Calculations on the Ag_Ti defect in rutile (TiO2) (charge -2, spin 1/2, about C2h symmetry, nucleus: O with 2 Ti at 1.87 to 1.92 Å and 1 Ag at 2.10 Å, 2.1 Å from the atom with the most spin, mean of 2 alike) with r2SCAN on HSE06 geometries yield a ¹⁷O C_Q of -3.77 MHz and a net unpaired spin inside the atomic Voronoi polyhedron of 0.142 electrons.
With r2SCAN on HSE06 geometries, we obtain for Ir on Zn's site in wurtzite ZnO [P63mc] (charge 0, spin 3/2, about C3v symmetry, nucleus: O with 4 Zn at 1.96 to 1.98 Å, 4.94 Å from the atom with the most spin, mean of 3 alike) a ¹⁷O C_Q of 0.32 MHz and a net unpaired spin inside the atomic Voronoi polyhedron of 0.003 electrons.
Calculations on the Mn_Al defect in α-Al2O3 [R-3c, rhombohedral] (charge 0, spin 2, about C1 symmetry, nucleus: O with 3 Al at 1.88 to 2.01 Å and 1 Mn at 1.95 Å, 1.95 Å from the atom with the most spin) with r2SCAN on HSE06 geometries yield a ¹⁷O C_Q of 2.73 MHz and a net unpaired spin inside the atomic Voronoi polyhedron of -0.010 electrons.
With HSE06 hybrid DFT, we obtain for Ta_Hf-Lu_Hf in monoclinic HfO2 (charge +1, spin 1/2, about C1 symmetry, nucleus: O with 3 Hf at 2.06 to 2.16 Å, 2.65 Å from the atom with the most spin) (remark: the sign means little, as η is near 1) a ¹⁷O C_Q of -1.03 MHz and a quadrupolar asymmetry parameter η_Q of 1.
With r2SCAN on HSE06 geometries, we obtain for V_O-Hf_La in hexagonal La2O3 [P-3m1, trigonal] (charge -2, spin 3/2, on the O site with 4 La at a mean 2.39 Å, about C3v symmetry, nucleus: O with 4 La at 2.35 to 2.48 Å, 5.89 Å from the atom with the most spin) (remark: the ground state is unsure) a ¹⁷O C_Q of -0.66 MHz and a net unpaired spin inside the atomic Voronoi polyhedron of 0.006 electrons.
With DD-PBE0 on HSE06 geometries, we obtain for Ta_Zr-La_Zr in m-ZrO2 (charge -1, spin 1/2, about C1 symmetry, nucleus: O with 3 Zr at 2.09 to 2.36 Å, 1 Ta at 2.23 Å and 1 O at 2.39 Å, 2.23 Å from the atom with the most spin) (remark: the sign means little, as η is near 1) a ¹⁷O C_Q of 1.31 MHz.
With r2SCAN on HSE06 geometries, we obtain for N_O-Al_Hf in HfZrO4 [Pc, monoclinic] (polar orthorhombic phase, Hf and Zr in alternate (001) planes, charge +3, spin 1/2, on the O site with 2 Hf and 1 Zr at a mean 2.11 Å, about C1 symmetry, nucleus: O with 1 N at 1.32 Å, 1 Hf at 2.16 Å and 1 Zr at 2.54 Å, 1.32 Å from the atom with the most spin) a ¹⁷O C_Q of -11.5 MHz and a net unpaired spin inside the atomic Voronoi polyhedron of 0.224 electrons.
Calculations on V_O-La_Zr in zircon-type ZrSiO4 (charge 0, spin 1/2, about Cs symmetry, nucleus: O with 1 Si at 1.63 Å and 2 Zr at 2.13 to 2.34 Å, 3.3 Å from the atom with the most spin, mean of 2 alike) with r2SCAN on HSE06 geometries (remark: this charge is never the stable one; the sign means little, as η is near 1) yield a ¹⁷O C_Q of -2.77 MHz.
Calculations on Os on Si's site in alpha-quartz SiO2 [P3221] (charge +2, spin 1, about C2 symmetry, nucleus: O with 2 Si at 1.58 to 1.63 Å, 4.1 Å from the atom with the most spin, mean of 2 alike) with r2SCAN on HSE06 geometries (remark: the ground state is unsure) yield a ¹⁷O C_Q of -4.96 MHz and a net unpaired spin inside the atomic Voronoi polyhedron of 0.005 electrons.
Calculations on Ge on Ga's site next to Mg on Ga's site in β-Ga2O3 [C2/m] (charge +1, spin 1/2, on the Ga site with 4 O at a mean 1.84 Å and the Ga site with 6 O at a mean 2.00 Å, about C1 symmetry, nucleus: O with 2 Ga at 1.90 Å and 1 Mg at 2.10 Å, with the most spin) with r2SCAN on HSE06 geometries yield a ¹⁷O C_Q of -5.56 MHz and a net unpaired spin inside the atomic Voronoi polyhedron of 0.512 electrons.
Calculations on V_O-Ti_Mg in rock-salt MgO (charge +1, spin 1/2, about C2v symmetry, nucleus: O with 5 Mg at 2.11 to 2.12 Å and 1 Ti at 2.13 Å, 2.13 Å from the atom with the most spin) with PBEsol on HSE06 geometries (remark: the sign means little, as η is near 1) yield a ¹⁷O C_Q of 0.77 MHz.
Calculations on Ti_Hf-P_Si in hafnon (HfSiO4) (charge -3, spin 1, about C1 symmetry, nucleus: O with 1 P at 1.56 Å and 1 Hf at 2.05 Å, 2.83 Å from the atom with the most spin) with r2SCAN on HSE06 geometries yield a ¹⁷O C_Q of -5.71 MHz and a net unpaired spin inside the atomic Voronoi polyhedron of 0.036 electrons.